Calculations on AlIn3N3Sb (Pmm2) with HSE06 (remark: without LO-TO splitting) yield a highest optical phonon frequency at Γ of 567 cm⁻¹.

Calculations on AuNb6Ru (Pm-3) with HSE06 (remark: without LO-TO splitting) yield a highest optical phonon frequency at Γ of 290 cm⁻¹.

With r2SCAN, we obtain for BaBr6KRbSr (R3) (using the RbKBaSrI6 cell parameters) (remark: without LO-TO splitting) a highest optical phonon frequency at Γ of 115 cm⁻¹.

With PBEsol, we obtain for cuprite (copper(I) oxide) (+1.5% strain applied along the [110] axis) (remark: without LO-TO splitting) a highest optical phonon frequency at Γ of 655 cm⁻¹. In experiments on unstrained Cu2O (Pn-3m), the highest zone-centre phonon is 79 meV (Γ4- (Γ15-) mode).

Calculations on GeIn2O6Zn (P-3m1) with r2SCAN+D3(BJ) (remark: without LO-TO splitting) yield a highest optical phonon frequency at Γ of 697 cm⁻¹.

With PET-OMat-S (machine-learned potential), we obtain for AlCoMnRu (F-43m) (remark: without LO-TO splitting) a highest optical phonon frequency at Γ of 341 cm⁻¹.

Calculations on InSnCu4 (F-43m) with HISS (remark: without LO-TO splitting) yield a highest optical phonon frequency at Γ of 273 cm⁻¹.

With SevenNet-l3i5 (machine-learned potential), we obtain for Au3In2Zr2 (R-3m) (remark: doubtful: it relaxed to a cell whose proportions differ from the given one's by over 8%; without LO-TO splitting) a highest optical phonon frequency at Γ of 159 cm⁻¹.

With PBEsol, we obtain for AsCa4ClSe2 (I4/mmm) (remark: without LO-TO splitting) a highest optical phonon frequency at Γ of 218 cm⁻¹.

Calculations on Ga3Se2Te (Cm) (+0.5% biaxial strain parallel to (001)) with PET-OMAD-S+D3(BJ) (machine-learned potential) (remark: without LO-TO splitting) yield a highest optical phonon frequency at Γ of 298 cm⁻¹.

Calculations on GeO6SiSn (P312) with revPBE0 (remark: without LO-TO splitting) yield a highest optical phonon frequency at Γ of 790 cm⁻¹.

Calculations on LaAuGa6 (P4/mmm) (at 20 GPa) with PET-OMAD-S (machine-learned potential) (remark: without LO-TO splitting) yield a highest optical phonon frequency at Γ of 332 cm⁻¹.

With r2SCAN, we obtain for O2Rb2Zn (Ibam) (remark: without LO-TO splitting) a highest optical phonon frequency at Γ of 479 cm⁻¹.

Calculations on HfHgTi (P4/nmm) with HSE06 (remark: without LO-TO splitting) yield a highest optical phonon frequency at Γ of 281 cm⁻¹.

With SevenNet-l3i5 (machine-learned potential), we obtain for Al2O5Zn2 (Ima2) (remark: without LO-TO splitting) a highest optical phonon frequency at Γ of 783 cm⁻¹.

Calculations on AuIr3 (R-3m) (-1% biaxial strain parallel to (0001)) with r2SCAN (remark: without LO-TO splitting) yield a highest optical phonon frequency at Γ of 202 cm⁻¹.